With ωB97M-V/C-PCM//B3LYP-D4, we obtain for the aqueous cleavage of the B-O bond of B(OH)2-OB(OH)2 (a cluster model of B2O3) by H3PO4 (3 further explicit waters, etchant at 1 mol/L, associative path) (remark: this method missed its lab check) a Gibbs free energy of the first intermediate (adduct) relative to the separated reactants at 25 °C of 29.3 kJ mol⁻¹.

With optB86b-vdW on r²SCAN geometries, we obtain for Pt on Mo's site in MoN (Pnma) (rich limits set by the pure elements or spontaneous vacancies, ignoring other compounds) (remark: not checked against measurements; the perfect host can distort, which makes this less sure) a heat of solution of bulk platinum at the Mo-rich limit of 3.90 eV and a heat of solution of bulk platinum at the N-rich limit of 2.83 eV.

With HSE, we obtain for the point defect N_i in monoclinic ZrO2 (No. 14) (net magnetization 1 μB (q = -2), 0 μB (q = -3)) (remark: one charge is never the lowest (negative U); the carrier changes its orbital on the way; the host also self-traps holes; from an extrapolated curve; such barriers missed their lab check, and real ones can be far lower) an Eb,p (classical, CC diagram, q = -3 before capture) of 0.25 eV.

With r²SCAN+rVV10//rev-vdW-DF2, we obtain for Ti(CH3)Cl2 adsorbed on TiN(100) exposing both N and Ti atoms (remark: the same calculation in rev-vdW-DF2 missed its lab check) a formation energy ΔEf with respect to solid titanium and gaseous CH4, HCl and H2 of -4.22 eV.